DFT results

Q: What does r²SCAN+rVV10 give for the band of the O-H stretch of weakly hydrogen-bonded OH bonded to Si (the lower in wavenumber of 2 such; 4 modes per cell) on (101)-oriented alpha-cristobalite SiO₂ with 4.9 Q3 Si-OH surface sites per nm² (A_cell = 1.6 nm²) (remark: such values missed their lab check in r2SCAN+rVV10)?
A: The mean harmonic wavenumber weighted by IR intensity is 3692 cm⁻¹ and the vibrational wavenumber in the harmonic approximation with hydrogen exchanged for deuterium is 2690 cm⁻¹.

Q: What does DFT (PBEsol) give for the band of the in-plane vibration of H bonded to three Ru (2 modes per cell) at the reacting site after the step Me* → CH2* + H* (earlier: Me is adsorbed alone) on bare Ru(0001) (1.0 nm² cell) (remark: such values missed their lab check in r2SCAN+rVV10; the product may have lower forms)?
A: The mean harmonic wavenumber weighted by IR intensity is 782 cm⁻¹.

Q: What does rev-vdW-DF2 give for the band of the bend of OH bonded to Ga (the higher in wavenumber of 2 such; one mode per cell) at the reacting site after the step O-H* + O-AlMe2* → (O)2AlMe* + CH4 (earlier: AlMe3 monomer binds at O-H and loses Me as CH4) on amorphous InGaZnO₄ with 6.9 OH/nm² (A_cell = 1.2 nm²) (remark: such values missed their lab check in r2SCAN+rVV10; one small patch, and a learned potential made the glass; the product may have lower forms)?
A: The harmonic vibrational frequency is 846 cm⁻¹.

Q: What does r²SCAN+rVV10 give for the band of the rock of CH3 bonded to C (mixed with the N-C stretch of CH3 bonded to N; the higher in wavenumber of 2 such; one mode per cell) at the reacting site after the step Si-H* + Hf(NEtMe)4 → Si-Hf(NEtMe)3* + HNEtMe on Si(100)-(2×1)-H phase with all dimers doubly occupied as H–Si–Si–H (A_cell = 1.2 nm²) (remark: the product may have lower forms)?
A: The harmonic vibrational frequency is 1227 cm⁻¹.

Q: What does rev-vdW-DF2 give for the band of the symmetric N-H stretch of NH2 bonded to Si (2 modes per cell) at the reacting site after the step N-H* + HfCl4 → N-HfCl3* + HCl on β-Si₃N₄(101̄0) with surface densities of 4.5 nm⁻² for NH₂ and 4.5 nm⁻² for NH (A_cell = 1.3 nm²) (remark: such values missed their lab check in r2SCAN+rVV10; the product may have lower forms)?
A: The mean harmonic wavenumber weighted by IR intensity is 3410 cm⁻¹.

Task: estimate the PBEsol at r²SCAN's lattice result for a complex of a Ca-for-Hf substitution and a N-for-O substitution in baddeleyite-type hafnia (charge +3, at a 3-fold site of O, C1 symmetry, local vibrational mode: the highest of 2) (remark: its lab check passed, but had no case like this; the structure may be metastable in r2SCAN).
Answer: harmonic vibrational frequency (96-site supercell, single k-point) 977 cm⁻¹

Q: What does rev-vdW-DF2 give for the band of the skeletal bend at C bonded to O and Ru (mixed with the skeletal bend at C bonded to three C and Ru; skeletal bend at Ru bonded to six C and O; the 3rd highest in wavenumber of 3 such; one mode per cell) at the reacting site after the step Ru(dmbd)(CO)3 → Ru(dmbd)(CO)2* + CO (dmbd = 2,3-dimethylbutadiene) on hydroxylated α-Al₂O₃(0001) with a bridging OH density of 15.3 nm⁻² (A_cell = 1.4 nm²) (remark: such values missed their lab check in r2SCAN+rVV10; the product may have lower forms; less sure, as it couples to atoms that were held)?
A: The harmonic vibrational frequency is 420 cm⁻¹.